First-principles data

MnNbGe2 (space group P2_1) by DFT-PBEsol -> d_avg (Ge site to first-shell neighbours) 2.808 Å